Simulation summary

HISS + transition-state theory with r2SCAN prefactors gives low-density a-InGaZnO4 containing one V_O, ρ = 5.53 g cm⁻³ (mean over samples) (remark: a learned potential made the glass; not checked against measurements) a common logarithm of the defect's diffusion coefficient in cm² s⁻¹, charge state +2, 100 °C of -22.7, a common logarithm of the defect's diffusion coefficient in cm² s⁻¹, charge state +2, 200 °C of -18.1, a common logarithm of the defect's diffusion coefficient in cm² s⁻¹, charge state +2, 300 °C of -15.1 and a common logarithm of the defect's diffusion coefficient in cm² s⁻¹, charge state +2, 400 °C of -13.0.